CuHgZnGaTe$_4$ (Pc), temperature: 300; Boltzmann equation in PET-MAD, on a structure that the potential relaxed and DFT didn't; off-diagonal share of the lattice thermal conductivity at 300 K in an MLIP-based BTE calculation: 3.19 %; proportion of heat-carrying phonon scattering due to 4-phonon interactions at 300 K (Peierls-Boltzmann equation, machine-learning force field): 16.0 %; phonon mean-free-path at a normalised accumulated thermal conductivity of 0.5 at 300 K (Peierls–Boltzmann equation, ML interatomic potential): 131.5 nm; κ$_L$ along a at 300 K (MLIP, BTE): 2.92 W/(m K); bb component of the lattice thermal conductivity tensor at 300 K (BTE with MLIP force constants): 2.46 W/(m K); κ$_{ph}$ ∥ c (300 K, BTE, ML potential): 2.75 W/(m K)
magnesium antimonide (MgSb$_2$) (I4$_1$22), temperature: 600, bands: hse06, carriers: holes, doping: 19; r2SCAN's bands fitted to HSE06's (with spin-orbit coupling); bandgap of the input band structure (HSE06 with SOC): 1.27 eV
Ba$_3$(AsO$_4$)$_2$ (R-3m), (0001) surface; DFT-r2SCAN; ionization potential (IP): 4.88 eV
thallium zirconium titanium oxide (Tl$_4$ZrTi$_2$O$_8$) (C2/m); r2SCANh; E$_{form}$: -2.35 eV atom⁻¹